DFT results

According to transition-state theory on r2SCAN+rVV10 (no better than guessing on published processes), the initial uptake of tricarbonyl(trimethylenemethane)ruthenium after the inhibitor pyridine (100 Pa; a layer with a one-molecule gap in each cell wherever it stays) on clean Mo(110) compared with amorphous SiO2 with an OH density of 4.1 nm⁻² (precursor at 10 Pa) (remark: this method missed its lab check on sticking probabilities; first steps on ideal surfaces, not a film's selectivity; one patch of a glass that a learned potential made; the limits are for a further step that takes 1 s or no time; the reference surface relaxed to a lower form; the slab has a lower form; this approach missed its lab check on selectivity; uptake on Mo(110) is rough) has a lower limit of log10 of the uptake rate on Mo(110) over that on SiO2 (250 °C) of -4.0, a lower limit of log10 of the uptake rate on Mo(110) over that on SiO2 (350 °C) of -3.5, a upper limit of log10 of the uptake rate on Mo(110) over that on SiO2 (250 °C) of -2.5 and a upper limit of log10 of the uptake rate on Mo(110) over that on SiO2 (350 °C) of -0.2.